Computed values

GGA-PBE gives the (11-20) surface of TlGaPAs (P3m1) (8.2 Å film) an electron affinity of 4.06 eV.
GGA-PBEsol predicts that a (11-20)-oriented B<sub>2</sub>AlAsSb<sub>2</sub> surface (#156) (film 3.8 angstroms in thickness) has an electron affinity of 4.11 eV.
GGA-PBEsol gives a (111)-oriented cuprite Cu<sub>2</sub>O surface (film 4.9 angstroms in thickness) an electron affinity of 4.44 eV. Experimentally, Cu2O (cuprite, Pn-3m) has an electron affinity of 3.1 eV (300 K, approximate value).
PBE+D3(BJ) predicts that a two-dimensional (2D) nanosheet of ordered GaSe<sub>0.625</sub>S<sub>0.375</sub> (#8) (1L nanosheet) (remark: doubtful) has an electron affinity of 3.84 eV.